DFT results

wurtzite-type Al0.67Sc0.33N(0001) capacitor with Ti-terminated TiN(111) electrodes at zero bias, 8 cation planes thick, ordered alloy with zigzag chains of the rarer cation, rock-salt TiN strained to fit the film, abrupt single-domain model, polarized from bottom to top, with one added H atom in the bottom electrode, one per 55 Å², neutral cell, planes counted from the interface that the polarization points away from / r2SCAN+rVV10 (remark: not checked against measurements; the electrode is strained by up to 5.6%) / out-of-plane polar cation–anion displacement in cation layer 7 0.53 angstrom / out-of-plane polar cation–anion displacement in cation layer 8 0.56 angstrom